First-principles data

- HfTa2TiO8 (P2/m): PBEsol+DMFT largest lasting moment of a d shell in the paramagnet 0.868 μB, largest instantaneous moment of a d shell 1.333 μB, mass enhancement of the quasiparticles 2.224
- SiO2 (P21/c): DFT (PBEsol) lattice constant a 13.96 Å, lattice constant b 5.031 Å, lattice constant c 17.43 Å, density 2.031 g/cm³, mean distance to the nearest neighbour 1.615 Å, β of the conventional cell 105.7 °; vs experiment: SiO2 (amorphous, fused quartz): density = 2200 kg/m³, or 2.2 g/cm³ (298 K)
- chalcopyrite CdGeP2 (I-42d), +4.5% biaxial strain in the (001) plane, other dimensions held: M06-SX calculated band gap 1.12 eV; vs experiment: unstrained CdGeP2 (I-42d): band gap = 1.8 eV (0 K)
- Ga (R-3m): TASK density of states within about 0.4 eV of the Fermi level 0.183 states/eV per atom
- Cd3Ag2Zn2P4 (P-3m1): PET-OMat-S (machine-learned potential) (remark: without LO-TO splitting) highest zone-center phonon 257 cm⁻¹
- B2 CoSi, AFM stacking of FM (111) layers: DFT (PBEsol) magnetic moment 0.00 μB per atom
- C14H8S2 (P21/c), at a pressure of 8 GPa: HSE06+D3 lattice constant a 15.90 Å, lattice constant b 6.779 Å, lattice constant c 7.514 Å, density 1.977 g/cm³, mean distance to the nearest neighbour 1.208 Å, shortest distance from S to its first shell of neighbours 1.697 Å
- V4TiC5 (R-3m): r²SCAN+rVV10 density of states within about 0.2 eV of the Fermi level 0.366 states/eV per atom
- ZrPt7 (Fm-3m), +3% uniaxial strain along [111]: LDA (VWN) calculated band gap 0.00 eV
- TiNbGa2As2 (P4mm): HSE06 hybrid DFT calculated band gap 0.00 eV
- LaScAl2O6 (P4/mmm): r2SCAN meta-GGA lattice constant a 3.702 Å, lattice constant c 7.393 Å, density 5.472 g/cm³, mean distance to the nearest neighbour 1.984 Å, shortest distance from O to its first shell of neighbours 1.783 Å, longest distance from O to its first shell of neighbours 1.913 Å
- SrAuO2 (C2/m), -1% uniaxial deformation along [010]: MS-B86bl energy relative to the unstrained cell 0.793 meV/atom, uniaxial stress, positive in tension -1.374 GPa
- BaGd2Se3 (C2/m), (100) biaxial strain, ε = -0.8%: HSE06 hybrid DFT magnetic moment 0.00 μB per atom
- Ga2BP2As (I-4m2): DFT (PBEsol) shear modulus (Hill average) 60.88 GPa, Young's modulus (Hill average) 151.2 GPa, elastic constant C11 185.0 GPa, elastic constant C12 37.02 GPa, elastic constant C13 65.32 GPa
- YOCl (Pmmn): r²SCAN+D3(BJ) hole mass (harmonic mean over directions) 1.785 m_e
- UCoP2 (P4/nmm), +1% uniaxial deformation along [001]: DFT-LDA density of states within about 0.2 eV of the Fermi level 1.729 states/eV per atom, spin polarisation near the Fermi level 34.55 %, largest spin moment on one atom 0.614 μB